Q: What does RPBE//rev-vdW-DF2 give for the reaction Ti(N(CH3)2)3* → Ti(N(CH3)2)2* + N(CH3)2* on Si-terminated C49-TiSi2(021) (axes a < c < b) (remark: this method puts whole depositions too far uphill)?
A: The reaction energy (each species adsorbed separately) is -0.59 eV.